Calculations on Mo replacing Fe in HfFeAl5 (P4/mmm, no. 123) (1-in-4 replacement) with r2SCAN yield a density of states within about 0.4 eV of the Fermi level of 0.418 states/eV per atom.
Calculations on a neutral Zn vacancy (site 3 of 3) in Y2AgZn4Al3 (P-4m2, no. 115) (simulation box of 30 atoms) with LDA yield a density of states within about 0.4 eV of the Fermi level of 0.473 states/eV per atom.
Calculations on P replacing S (4-fold site) in V3S4 (P63/m, no. 176) (1-in-16 replacement) with r2SCAN yield a density of states within about 0.4 eV of the Fermi level of 0.537 states/eV per atom.
With r2SCAN+SOC, we obtain for a neutral Ir vacancy (site 1 of 3) in Y2Ir4GeSi3 (P-4m2) (30-atom cell) a density of states within about 0.4 eV of the Fermi level of 0.453 states/eV per atom.
With r2SCAN+SOC, we obtain for Nb2AlSb3 (P-4m2) a density of states within about 0.4 eV of the Fermi level of 0.250 states/eV per atom.
With r2SCAN+SOC, we obtain for Na replacing Al in NiAs-type AlAs (P63/mmc, no. 194) (doped with 6.25% sodium) a density of states within about 0.4 eV of the Fermi level of 0.310 states/eV per atom.
Calculations on a neutral Nb vacancy (site 1 of 2) in Nb3CN2 (R32, no. 155) (simulation box of 48 atoms) with HSE06 yield a density of states within about 0.4 eV of the Fermi level of 0.292 states/eV per atom.
Calculations on Ge replacing Ta (13-fold site) in Ta2Se (P4/nmm, no. 129) (doped with 12.5% germanium) with r2SCAN yield a density of states within about 0.4 eV of the Fermi level of 0.488 states/eV per atom.
With r2SCAN, we obtain for C replacing O (site 1 of 4) in BaNb7O9 (P4/mmm, no. 123) (1-in-18 replacement) a density of states within about 0.4 eV of the Fermi level of 0.279 states/eV per atom.
With HSE06, we obtain for Ru8BeSn15 (Imm2, no. 44) a density of states within about 0.4 eV of the Fermi level of 0.449 states/eV per atom.
With AM05, we obtain for LaIrAl6 (P4/mmm, no. 123) a density of states within about 0.4 eV of the Fermi level of 0.332 states/eV per atom.
With r2SCAN, we obtain for Ni2AgCuAl4 (Pmm2, no. 25) a density of states within about 0.4 eV of the Fermi level of 0.286 states/eV per atom.
With LDA, we obtain for Bi replacing Sb (site 2 of 4) in In3Ga2PSb4 (R3m, no. 160) (1-in-16 replacement) a density of states within about 0.4 eV of the Fermi level of 0.113 states/eV per atom.
With r2SCAN, we obtain for a neutral Mn antisite on the In site in MnCu4In (P63mc, no. 186) (simulation box of 36 atoms) a density of states within about 0.4 eV of the Fermi level of 0.337 states/eV per atom, a spin polarisation near the Fermi level of -1.57 %, a net spin moment of the cell of 30.28 μB and a largest spin moment on one atom of 4.307 μB.
Calculations on the neutral Cu self-interstitial in CuGa5 (I4/mcm, no. 140) (simulation box of 24 atoms) with LAK yield a density of states within about 0.4 eV of the Fermi level of 0.304 states/eV per atom.
Calculations on TiVB2 (Pm, no. 6) with MS-PBEl yield a density of states within about 0.4 eV of the Fermi level of 0.431 states/eV per atom.
With HISS, we obtain for Ni6ZnAl8 (R-3) (remark: doubtful) a density of states within about 0.4 eV of the Fermi level of 0.250 states/eV per atom.
With HSE06, we obtain for O substituting for N in Zr3Zn3N (Fd-3m) (1 in 4) (remark: doubtful: the average over energy may be far from the value at the Fermi level itself, and can even change the other way) a density of states within about 0.4 eV of the Fermi level of 0.520 states/eV per atom.
With BEEF-vdW, we obtain for Y replacing La in CaLaPdCu (Amm2, no. 38) (1-in-6 replacement) a density of states within about 0.4 eV of the Fermi level of 0.694 states/eV per atom.
Calculations on Zr8N3O2 (C2/m, no. 12) with MS-B86bl yield a density of states within about 0.4 eV of the Fermi level of 0.505 states/eV per atom.
Calculations on neutral B in an interstitial position in Ca4Cu (P-1, no. 2) (simulation box of 30 atoms) with vdW-DF-cx yield a density of states within about 0.4 eV of the Fermi level of 0.952 states/eV per atom.
Calculations on Cu replacing Ni in L12 MnNi3 (1-in-24 replacement) with HSE06 yield a density of states within about 0.4 eV of the Fermi level of 0.306 states/eV per atom, a spin polarisation near the Fermi level of -33.66 %, a net spin moment of the cell of 47.05 μB and a largest spin moment on one atom of 3.967 μB.
With BEEF-vdW, we obtain for HfCo8 (I4/mmm, no. 139) a density of states within about 0.4 eV of the Fermi level of 1.064 states/eV per atom, a spin polarisation near the Fermi level of -64.98 % and a largest spin moment on one atom of 1.456 μB.
With r2SCAN+SOC, we obtain for Ga replacing Zn in Rh2ZnSn4 (R-3m, no. 166) (1-in-4 replacement) a density of states within about 0.4 eV of the Fermi level of 0.405 states/eV per atom.
Calculations on MnPdP (P31m, no. 157) with BLYP yield a density of states within about 0.4 eV of the Fermi level of 0.634 states/eV per atom, a spin polarisation near the Fermi level of -50.33 % and a largest spin moment on one atom of 2.251 μB.
Calculations on Pt replacing Ni (next to 11 Ni and 1 P) in Ni8P (I4/mmm, no. 139) (1-in-24 replacement) with r2SCAN+rVV10 yield a density of states within about 0.4 eV of the Fermi level of 0.962 states/eV per atom, a spin polarisation near the Fermi level of -52.50 %, a net spin moment of the cell of 12.06 μB and a largest spin moment on one atom of 0.657 μB.
Calculations on ScCoZn (P31m) with HISS yield a density of states within about 0.4 eV of the Fermi level of 0.523 states/eV per atom.
Calculations on HfMnIr2 (Fm-3m) with PBEsol (remark: doubtful) yield a density of states within about 0.4 eV of the Fermi level of 0.414 states/eV per atom.
With PBEsol, we obtain for beta1-Cu3Al a density of states within about 0.4 eV of the Fermi level of 0.272 states/eV per atom.
Calculations on Mg2ZrIr3 (Cmmm, no. 65) with HSE06 yield a density of states within about 0.4 eV of the Fermi level of 0.216 states/eV per atom.
Calculations on Ba3SrCa2Tc2O12 (P-4) with HSE06 (remark: doubtful: the run may have ended in a false, metastable or unconverged electronic or spin state) yield a density of states within about 0.4 eV of the Fermi level of 0.418 states/eV per atom.
With HSE06, we obtain for Ga replacing In (11-fold site) in Au7In6Sn2 (R3, no. 146) (1-in-12 replacement) a density of states within about 0.4 eV of the Fermi level of 0.317 states/eV per atom.